Calculated properties

With PBEsol, we obtain for ZnCo₂V₂ (P4/mbm, tetragonal) a lowest zone-center optical phonon frequency (negative if imaginary) of 108.4 1/cm.